First-principles data

| Crystal | Symmetry | Case | measured | Theory | Result |
|---|---|---|---|---|---|
| Pb4CdSnS6 | P2/m | - | - | hybrid DFT (HSE06) | calculated lowest direct bandgap 0.376 eV |
| NaGeBiTe3 | P3m1 | +1% uniaxial strain along [0001] | - | hybrid DFT (HSE06) | calculated lowest direct bandgap 1.573 eV; directional harmonic mean hole mass ⟨1/mh*⟩⁻¹ 0.434 m0; energy difference ΔE with respect to the unstrained lattice 0.336 meV atom⁻¹; uniaxial stress σ (positive in tension) 0.375 GPa |
| rhombohedral BiAlO3 | R3c | +0.5% biaxial strain in the (11-20) plane | - | DFT (r2SCAN) | calculated lowest direct bandgap 3.470 eV |
| La2YScO6 | P-6m2 | -2% uniaxial strain along [0001] | - | DFT (PBEsol) | calculated lowest direct bandgap 1.598 eV |
| α-krypton(II) fluoride | - | - | - | DD-RSH-CAM | calculated lowest direct bandgap 9.143 eV |
| Mg2PbF6 | P-31m | - | - | hybrid DFT (HSE06) | calculated lowest direct bandgap 6.843 eV; Hill-averaged shear modulus GH 31.29 GPa; E_Hill 82.14 GPa; C11 123.4 GPa; C12 56.46 GPa; C13 53.78 GPa |
| Cu3AgCd2Si2S4Te4 | C2 | - | - | HSE12s | calculated lowest direct bandgap 1.120 eV |
| C2H8FN4O4P | Cc | - | - | rVV10 | calculated lowest direct bandgap 4.888 eV |
| β-tetrathiafulvalene (C6H4S4) | - | at 1.5 GPa | - | HSE06+D3 | calculated lowest direct bandgap 2.575 eV; directional harmonic mean hole mass ⟨1/mh*⟩⁻¹ 2.265 m0 |
| Cs2Rb2AgAuP2 | C2 | +2.4% shear strain between [010] and [100] | - | DFT (PBEsol) | calculated lowest direct bandgap 0.944 eV |
| SnBi4S7 | Cm | -4.5% uniaxial strain along [100] | - | hybrid DFT (HSE06) | calculated lowest direct bandgap 0.839 eV; energy difference ΔE with respect to the unstrained lattice 6.406 meV atom⁻¹; uniaxial stress σ (positive in tension) -1.552 GPa |
| 21R-SiC | R3m | -3% uniaxial strain along [1-100] | unstrained SiC (cubic, F-43m): smallest direct gap = 6.0 eV (300 K) | WC | calculated lowest direct bandgap 2.795 eV |
| C5H4N2O3Se2 | P-1 | - | - | revPBE0 | calculated lowest direct bandgap 4.078 eV |
| GeSiO4 | I4_1md | -1.5% biaxial strain in the (001) plane | - | QSGW | calculated lowest direct bandgap 7.447 eV |
| Cd2Mg3S3Se2 | Imm2 | - | - | DFT (r2SCAN) | calculated lowest direct bandgap 2.367 eV |
| MgCdO2 | P4/mmm | - | - | hybrid DFT (HSE06) | calculated lowest direct bandgap 3.586 eV |
| GaAl4N5 | I-4 | +3% uniaxial strain along [110], other dimensions held | - | DFT (PBEsol) | calculated lowest direct bandgap 3.234 eV |
| Pb3HgSnS5 | R3m | - | - | AK13 | calculated lowest direct bandgap 1.212 eV |
| Sr5PbS6 | P-31m | - | - | GAM | calculated lowest direct bandgap 2.931 eV |
| RaPtCl6 | R-3m | - | - | DFT (r2SCAN) | calculated lowest direct bandgap 1.846 eV |
| C8H4Cl2N2 | C2/c | - | - | GLLB-SC | calculated lowest direct bandgap 3.857 eV |
| MgTaVO6 | Cm | - | - | hybrid DFT (HSE06) | calculated lowest direct bandgap 4.035 eV |
| CaPS3 | R-3 | +1.5% uniaxial strain along [1-100] | - | HSE06+D3 | calculated lowest direct bandgap 3.934 eV; energy difference ΔE with respect to the unstrained lattice 0.927 meV atom⁻¹; uniaxial stress σ (positive in tension) 0.879 GPa |
| Be3Zn4S5Se2 | R3m | +4.5% shear strain between [1-100] and [0001] | - | hybrid DFT (HSE06) | calculated lowest direct bandgap 3.760 eV; energy difference ΔE with respect to the unstrained lattice 4.080 meV atom⁻¹; shearing stress (τ) 1.606 GPa |